NiAl (Pm-3m, No. 221), step running along the [1-11] direction on the (110) facet, unreconstructed, monatomic step, from vicinal (5 4 -1), terrace width 10.5 Å / RPBE on rescaled PBEsol geometries (remark: the same calculation in r2SCAN+rVV10 missed its lab check) / step formation energy per period 587 meV / step formation energy per length 116.3 meV/Å
Zr4Al3 (P6/mmm), Zr on Al's site / DFT-r2SCAN / relaxation volume (112-site supercell) 10.1 Å³
Fe_6/ML-MoS<sub>2</sub> (ML = monolayer), lowest-energy structure found, unreacted with the surface / DFT-PBEsol (remark: the same calculation in r2SCAN+rVV10 missed its lab check) / binding energy per atom against isolated adatoms (positive if bound) 0.90 eV / energy per atom relative to the bulk metal 1.89 eV / binding energy per atom against free atoms (positive if bound) 3.77 eV
amorphous In-Ga-Zn oxide (In:Ga:Zn = 2:1:2), O atom (bonded to 3 In; 1.67 Å from the defect) at interstitial H (charge -1; as a hydroxyl; nearest metals In at 2.6 Å, Zn at 2.7 Å, In at 2.7 Å, In at 2.7 Å and In at 2.8 Å) / LAK on r2SCAN geometries (remark: such values missed their lab check; a learned potential made the glass; it may ionize in a larger cell; metals trap two of the electrons, and in HSE06 such forms are almost never as stable as charge +1; includes a lasting rearrangement of the glass) / quadrupole coupling C_Q of ¹⁷O 4.04 MHz
3-atom Au nanocluster on the CH<sub>3</sub>-capped Si(111) surface, one CH<sub>3</sub> per top Si atom, lowest-energy structure found, unreacted with the surface / r2SCAN+rVV10 (remark: this method missed its lab check; may include a change of the surface itself) / binding energy per atom against isolated adatoms (positive if bound) 1.24 eV / energy to detach one atom as an isolated adatom 1.26 eV
La-doped layered hexagonal Al<sub>0.75</sub>Sc<sub>0.25</sub>N (8.33% of cation sites, layers held flat), ε<sub>xx</sub> = ε<sub>yy</sub> = 0% referred to the wurtzite phase's (0001) plane, one SQS realization, Al<sub>32</sub>Sc<sub>12</sub>La<sub>4</sub>N<sub>48</sub> / DFT-r2SCAN (remark: not checked against measurements) / energy relative to the wurtzite film 346.2 meV per formula unit
HfF4(100), ligand transfer F* + BBr3 → Br* + BFBr2, which hands Br to a top Hf atom (originally bonded to 6 F), 1.52 nm² cell / RPBE//r2SCAN+rVV10 (remark: r2SCAN+rVV10 missed its lab check on barriers; a lower path may exist) / activation barrier (from the adsorbed state) -0.09 eV / transition-state energy (relative to the separated reactants) 0.72 eV / reverse barrier (from the adsorbed products) 0.04 eV / overall barrier (largest rise from any state to a later one, desorption included) 0.81 eV
V_O near the a-SiO<sub>2</sub>/a-InGaZnO<sub>4</sub> interface, model 2, 0.5 Å into the amorphous InGaZnO4 from interface 2, total charge +2, reaction: H in the O vacancy + H on a nearby anion → the vacancy + H2 / HISS (remark: one path at one site in one model; an end point may not be fully relaxed; more than one step, with one saddle converged; not checked against measurements) / forward barrier 2.55 eV
Cu(CH3N(CH3)CH2CH(CH2)O)(dmap) adsorbed on Al-terminated θ-CuAl2(001), dmap: 1-dimethylamino-2-propoxide / r2SCAN+rVV10//rev-vdW-DF2 (remark: the same calculation in rev-vdW-DF2 missed its lab check; a bond is so stretched that an adsorbate may be little more than its pieces) / formation energy (against Cu(s), CH4(g), H2O(g), NH3(g) and H2(g)) 7.25 eV
AlH<sub>3</sub>* dissociation to AlH<sub>2</sub>* + H* on the RhAl(110) surface exposing both Al and Rh / harmonic transition-state theory on optB88-vdW//rev-vdW-DF2 (remark: the same calculation in rev-vdW-DF2 missed its lab check on barriers) / log10 of the forward rate constant in s⁻¹ (200 °C) 12.8 / log10 of the forward rate constant in s⁻¹ (300 °C) 12.9 / log10 of the forward rate constant in s⁻¹ (400 °C) 12.9 / log10 of the backward rate constant in s⁻¹ (300 °C, per site at unit coverages) 12.2 / log10 of the reaction probability per collision from the gas (300 °C) 0.0
3C-SiC crystal (F-43m) with 3.0×10²¹ bismuth atoms per cubic centimeter incorporated on 6.25% of its silicon sites, neutral dopants in a periodic supercell, undoped r2SCAN lattice parameters, without SOC / LAK on r2SCAN geometries (remark: not checked against measurements) / shift of the valence band edge on doping (aligned at the host's cores) -0.101 eV / spectral weight kept by the valence band edge 91 % / share of the valence band edge on Bi 3.6 % / shift of the conduction band edge on doping (aligned at the host's cores) -0.150 eV / spectral weight kept by the conduction band edge 94 % / share of the conduction band edge on Bi 9.2 %
a-Al<sub>2</sub>O<sub>3</sub> (7.2 OH/nm²), surface Al atom (bonded to 4 O, and to C of the adsorbate; 1.5 Å below the adsorbate-free surface's top heavy atom) beside intact adsorbed CH2, at a coverage of 0.90/nm² / HSE06 ΔSCF on r2SCAN+rVV10 geometries (remark: one small patch, and a learned potential made the glass; the surface is metastable, as it has a lower form; its calibration, in a metal, may not carry over; at best metastable, as a reacted form is lower; a bond of the surface opens) / core-level Al 2p3/2 binding energy (from the vacuum level of the adsorbate-free surface, calibrated to one measured line) 79.36 eV